vdW-DF-cx gives monoclinic SnPb4S3Se2 in Cm (remark: doubtful) an effective mass of electrons of 0.24 m_0.
r2SCAN meta-GGA gives orthorhombic Pb2SrF6 in Immm an effective mass of electrons of 0.76 m_0.
MS0 gives Ra2CaSeO6 in Fm-3m an effective mass of electrons of 0.46 m_0.
r2SCAN meta-GGA predicts that monoclinic Ga2Ag2SSe3 in C2 has an effective mass of electrons of 0.12 m_0.
HISS+SOC gives trigonal Zn2CdSe2Te in P3m1 an effective mass of electrons of 0.13 m_0.
r2SCAN+D3(BJ) predicts that SrCdAsI in R-3m has an effective mass of electrons of 0.16 m_0.
HSE06+D3(BJ) gives a two-dimensional (2D) nanosheet of monoclinic Sb4S2SeTe3 in Cm (1 ML) an effective mass of electrons of 0.16 m_0.
vdW-DF-C09 gives triclinic Hg6AsP3Cl4 in P1 an effective mass of electrons of 0.37 m_0.
r2SCAN meta-GGA gives KTlCdSiS4 in I222 (remark: doubtful) an effective mass of electrons of 0.83 m_0.
AM05 gives ZrPd2O6 in P-31m an effective mass of electrons of 0.77 m_0.
r2SCAN meta-GGA predicts that monoclinic RuLi3Na2O4 in C2 has an effective mass of electrons of 2.96 m_0.
DFT-LDA gives tetragonal Na5BrI4 in I4/mmm an effective mass of electrons of 0.27 m_0.
r2SCAN meta-GGA gives BiAsTe3 in P21/m an effective mass of electrons of 0.18 m_0.
LAK predicts that triclinic CdSbAsO5 in P-1 has an effective mass of electrons of 1.03 m_0.
r2SCAN+D3(BJ) predicts that monoclinic Sb4O2S2TeSe in Cm has an effective mass of electrons of 0.27 m_0.
DFT (PBEsol) gives Ag4MoWO8 in F-43m an effective mass of electrons of 0.65 m_0.
HSE06 hybrid DFT predicts that cubic CdMg3Se4 in P-43m has an effective mass of electrons of 0.19 m_0.
DFT-LDA predicts that LaAgW2O8 in I-4 has an effective mass of electrons of 1.21 m_0.
WC predicts that tetragonal LuLiS2 in I4_1/amd has an effective mass of electrons of 0.34 m_0.
r2SCAN meta-GGA gives triclinic Ga3Cu3S4O2 in P-1 (remark: doubtful) an effective mass of electrons of 0.32 m_0.
rev-vdW-DF2 gives SbNSe in P21/c (remark: doubtful) an effective mass of electrons of 0.65 m_0.
PBEsol+U gives LaCrCl5F in I4mm (remark: doubtful) an effective mass of electrons of 0.97 m_0.
r2SCAN+D3(BJ) gives a two-dimensional (2D) nanosheet of rhombohedral ScSiSe3 in R-3 (2-layer stack) an effective mass of electrons of 0.61 m_0.
rev-vdW-DF2 gives a two-dimensional (2D) nanosheet of monoclinic PtSn2S6 in C2/m (2-layer stack) an effective mass of electrons of 0.44 m_0.